DFT results

Task: estimate the AFQMC on cohesion (with the RPA's size correction) result for K2NaCuH6 in I4/mmm.
Answer: atomisation energy per atom calculated with AFQMC 2.10 eV per atom and correlation fraction of the cohesive energy (E_coh^corr/E_coh) 39 %

Q: What does AFQMC on cohesion (with the RPA's size correction) give for trigonal PbCdTeO6 in No. 149?
A: The atomisation energy per atom calculated with AFQMC is 3.73 eV per atom and the correlation fraction of the cohesive energy (E_coh^corr/E_coh) is 61 %.

Task: estimate the AFQMC on cohesion (with the RPA's size correction) result for rhombohedral sodium hydrogen fluoride in No. 166.
Answer: atomisation energy per atom calculated with AFQMC 3.73 eV per atom and correlation fraction of the cohesive energy (E_coh^corr/E_coh) 30 %

Q: What does AFQMC on cohesion (with the RPA's size correction) give for monoclinic NaCuF4 in No. 12?
A: The atomisation energy per atom calculated with AFQMC is 3.27 eV per atom and the correlation fraction of the cohesive energy (E_coh^corr/E_coh) is 36 %.